Computed values

[hybrid DFT (HSE06)] rutile titanium dioxide, point defect Zn_Ti, overall spin moment 1 μB when the defect charge is -1, 0 μB when it is -2 (remark: one charge is never the lowest (negative U); depends on the cell's size; such barriers missed their lab check, and real ones can be far lower): classical barrier for electron capture at charge state -1 (configuration-coordinate diagram) = 0.61 eV
[DD-r2SCAN] hafnium oxide (HfO2) (Pca21), point defect N_O, oxygen site having 3 hafnium neighbours, mean distance 2.10 Å, excess of spin-up over spin-down worth 1 μB at charge +2 and 0 μB at charge +1, charge +2 relaxed to a metastable form (remark: from an extrapolated curve; such barriers missed their lab check, and real ones can be far lower): classical thermal barrier for hole capture from the 1D configuration-coordinate model, starting charge state +1 = 0.06 eV